Si(110) slab with every first-layer Si singly terminated by H, surface Si atom (bonded to 3 Si, and to C of the adsorbate; 0.1 Å above the adsorbate-free surface's top heavy atom) beside reacted C2H4 (turned into C2H5 (with H from the slab, on Si)), coverage 0.80 per nm²
functional: r2SCAN on r2SCAN+rVV10 geometries
remark: other products may be lower
ground-state partial charge on Si from Bader analysis: 0.76 e
final-state partial charge on Si from Bader analysis, including the charge of the core hole: -0.80 e

4H-SiC (P63mc), As on Si's site next to a vacancy of C, 4H polytype, charge -1, on the C site with 4 Si at 1.89 Å and the Si site with 4 C at 1.89 to 1.90 Å
functional: DFT-r2SCAN
remark: the vacancy's electrons may be shared out unevenly
Bader charge of one Si atom 2.0 Å from the defect center: 1.85 e
q_Bader(Si) averaged over 2 atoms 2.3 Å from the defect center: 1.77 e
q_Bader(C) averaged over 3 atoms 2.5 Å from the defect center: -2.32 e
Bader charge of one Si atom 3.0 Å from the defect center: 2.73 e
q_Bader(C) averaged over 4 atoms 3.1 Å from the defect center: -2.65 e
q_Bader(Si) averaged over 3 atoms 3.2 Å from the defect center: 2.73 e

α-quartz SiO2 (P3221, no. 154), complex formed by substitutional P on the Si site and an O monovacancy (P_Si–V_O), charge -1, atom: Si with 4 O at 1.63 to 1.88 Å and 1 P at 2.33 Å, 1.2 Å from the defect
functional: DFT-r2SCAN
ground-state q_Bader(Si): 2.95 e
Si Bader charge variation ΔQ with respect to the perfect lattice: -0.28 e

beta-Si3N4, complex formed by substitutional C on the Si site and the H interstitial (C_Si–H_i), charge +1
functional: DFT-r2SCAN
Bader charge of one Si atom 2.8 Å from the defect center: 3.09 e
Bader charge of one Si atom 2.9 Å from the defect center: 3.09 e
Bader charge of one Si atom 3.0 Å from the defect center: 3.08 e
Bader charge of one N atom 3.1 Å from the defect center: -2.31 e
Bader charge of one Si atom 3.1 Å from the defect center: 3.07 e
Bader charge of one N atom 3.2 Å from the defect center: -2.31 e